DFT results

GaCo₂Sc₃ (P4/mmm, no. 123) by HSE06 -> shear sound speed (polycrystalline) 3.709 km/s, Debye temperature (elastic) 470.2 K
wurtzite aluminum nitride, applied [0001]–[1-100] shear of +0.75% by r2SCANh -> calculated direct gap Eg,dir 5.708 eV, energy relative to the unstrained structure 0.226 meV atom⁻¹, stress in shear 0.953 GPa [observed: unstrained AlN (2H wurtzite, P63mc): band gap 6.3 eV (direct)]